First-principles data

Calculations on the etch step (*Si)2(*SiH)Si(OH) + HF(g) → (*Si)(*SiH)SiF(OH) + *SiH (HF breaking the Si-Si back bond) on (2×1) Si(100) with one hydrogen atom chemisorbed on each atom of the surface dimers (1.18 nm² cell) with transition-state theory on RPBE//r²SCAN+rVV10 (remark: r2SCAN+rVV10 missed its lab check on barriers; a lower path may exist) yield a log10 of the rate of crossing the barrier in s⁻¹ (from the gas at 1 Torr, per free site, 25 °C) of -23.1, a log10 of the rate of crossing the barrier in s⁻¹ (from the gas at 1 Torr, per free site, 250 °C) of -12.1, a log10 of the rate of crossing the barrier in s⁻¹ (from the gas at 1 Torr, per free site, 600 °C) of -6.2 and a log10 of the rate constant of crossing the barrier in s⁻¹ (from the adsorbed state, 25 °C) of -15.7.
Calculations on the etch step (*Ge)2(*GeCl)GeCl + HCl(g) → (*Ge)(*GeCl)GeCl2 + *GeH (HCl breaking the Ge-Ge back bond) on (2×1) Ge(100) with Cl on every dimer atom, one each (1.28 nm² cell) with transition-state theory on r²SCAN+rVV10 (remark: this method missed its lab check on barriers) yield a log10 of the rate of crossing the barrier in s⁻¹ (from the gas at 1 Torr, per free site, 25 °C) of -20.4, a log10 of the rate of crossing the barrier in s⁻¹ (from the gas at 1 Torr, per free site, 250 °C) of -10.5, a log10 of the rate of crossing the barrier in s⁻¹ (from the gas at 1 Torr, per free site, 600 °C) of -5.0, a log10 of the rate constant of crossing the barrier in s⁻¹ (from the adsorbed state, 25 °C) of -14.4 and a log10 of the rate constant of crossing the barrier in s⁻¹ (from the adsorbed state, 250 °C) of -3.6.
Calculations on the reaction Ge2H6(g) + H* → GeH3* + GeH4(g) (exchange with a surface group; the molecule's Ge atom gives one of its own H atoms to the leaving group, and takes the surface's) at a surface Ge atom next to Si on hydrogen-terminated Si(001)-2×1 surface (2.36 nm² cell) with transition-state theory on RPBE//r²SCAN+rVV10 (remark: not checked against measurements) yield a log10 of the rate of crossing the barrier in s⁻¹ (from the gas at 1 Torr, per free site, 400 °C) of -8.9, a log10 of the rate of crossing the barrier in s⁻¹ (from the gas at 1 Torr, per free site, 600 °C) of -6.1, a log10 of the rate of crossing the barrier in s⁻¹ (from the gas at 1 Torr, per free site, 800 °C) of -4.2 and a log10 of the rate of crossing the barrier in s⁻¹ (from the gas at 1 Torr, per free site, 1000 °C) of -2.9.
With transition-state theory on HSE06-D3(BJ)//r²SCAN+rVV10 with a ωB97M-V cluster correction, we obtain for the etch step (*N)2(*NH)Si(OCH3) + HF(g) → (*N)2(*NH)SiF + CH3OH(g) (HF replacing OCH3) on β-Si3N4(0001) with 6.0 NH2 and 6.0 NH per nm² (1.50 nm² cell) (remark: r2SCAN+rVV10 missed its lab check on barriers) a log10 of the rate of crossing the barrier in s⁻¹ (from the gas at 1 Torr, per free site, 25 °C) of -21.0, a log10 of the rate of crossing the barrier in s⁻¹ (from the gas at 1 Torr, per free site, 250 °C) of -10.9, a log10 of the rate of crossing the barrier in s⁻¹ (from the gas at 1 Torr, per free site, 600 °C) of -5.6, a log10 of the rate constant of crossing the barrier in s⁻¹ (from the adsorbed state, 25 °C) of -20.7, a log10 of the rate constant of crossing the barrier in s⁻¹ (from the adsorbed state, 250 °C) of -6.5 and a log10 of the rate constant of crossing the barrier in s⁻¹ (from the adsorbed state, 600 °C) of 1.1.
Calculations on the etch step (*O)3SiH + HCl(g) → (*O)2SiHCl + *OH (HCl breaking the Si-O back bond) on α-cristobalite SiO2(101) with 4.9 Si-H per nm² (1.63 nm² cell) with transition-state theory on HSE06-D3(BJ)//r²SCAN+rVV10 (remark: r2SCAN+rVV10 missed its lab check on barriers) yield a log10 of the rate of crossing the barrier in s⁻¹ (from the gas at 1 Torr, per free site, 25 °C) of -17.1, a log10 of the rate of crossing the barrier in s⁻¹ (from the gas at 1 Torr, per free site, 250 °C) of -8.8, a log10 of the rate of crossing the barrier in s⁻¹ (from the gas at 1 Torr, per free site, 600 °C) of -4.3, a log10 of the rate constant of crossing the barrier in s⁻¹ (from the adsorbed state, 25 °C) of -11.7 and a log10 of the rate constant of crossing the barrier in s⁻¹ (from the adsorbed state, 250 °C) of -1.8.
Calculations on the reaction SiH3CH3(g) → SiH2CH3* + H* (dissociative adsorption) at the two atoms of one dimer (bare Si and bare Si) on adsorbate-free Si0.75Ge0.25(001)-(2×1) (2.41 nm² cell) with transition-state theory on RPBE//r²SCAN+rVV10 (remark: r2SCAN+rVV10 missed its lab check on barriers; one random arrangement of the alloy) yield a log10 of the rate of crossing the barrier in s⁻¹ (from the gas at 1 Torr, per free site, 400 °C) of -1.0, a log10 of the rate of crossing the barrier in s⁻¹ (from the gas at 1 Torr, per free site, 600 °C) of -0.3, a log10 of the rate of crossing the barrier in s⁻¹ (from the gas at 1 Torr, per free site, 800 °C) of 0.2 and a log10 of the rate of crossing the barrier in s⁻¹ (from the gas at 1 Torr, per free site, 1000 °C) of 0.6.
Calculations on the etch step (*C)3Si(OH) + HBr(g) → (*C)2SiBr(OH) + *CH (HBr breaking the Si-C back bond) on 4H-SiC(0001) surface with each topmost Si atom capped by one OH (0.98 nm² cell) with transition-state theory on r²SCAN+rVV10 (remark: this method missed its lab check on barriers; on the hexagonally stacked one of this polytype's two terraces) yield a log10 of the rate of crossing the barrier in s⁻¹ (from the gas at 1 Torr, per free site, 25 °C) of -56.4, a log10 of the rate of crossing the barrier in s⁻¹ (from the gas at 1 Torr, per free site, 250 °C) of -31.4, a log10 of the rate of crossing the barrier in s⁻¹ (from the gas at 1 Torr, per free site, 600 °C) of -18.0, a log10 of the rate constant of crossing the barrier in s⁻¹ (from the adsorbed state, 25 °C) of -51.4, a log10 of the rate constant of crossing the barrier in s⁻¹ (from the adsorbed state, 250 °C) of -24.3 and a log10 of the rate constant of crossing the barrier in s⁻¹ (from the adsorbed state, 600 °C) of -10.0.
Calculations on the reaction Si2H6(g) → Si2H5* + H* (dissociative adsorption) at the two atoms of one dimer (bare Si and bare Si) on clean Si(001)-2×1 having a lone arsenic atom in the subsurface position just under the site (2.36 nm² cell) with transition-state theory on HSE06-D3(BJ)//r²SCAN+rVV10 (remark: r2SCAN+rVV10 missed its lab check on barriers; a lower path may exist; its electronic state is in doubt) yield a log10 of the rate of crossing the barrier in s⁻¹ (from the gas at 1 Torr, per free site, 400 °C) of 3.0, a log10 of the rate of crossing the barrier in s⁻¹ (from the gas at 1 Torr, per free site, 600 °C) of 2.8, a log10 of the rate of crossing the barrier in s⁻¹ (from the gas at 1 Torr, per free site, 800 °C) of 2.7, a log10 of the rate of crossing the barrier in s⁻¹ (from the gas at 1 Torr, per free site, 1000 °C) of 2.7, a log10 of the rate constant of crossing the barrier in s⁻¹ (from the adsorbed state, 400 °C) of 8.6 and a log10 of the rate constant of crossing the barrier in s⁻¹ (from the adsorbed state, 600 °C) of 9.5.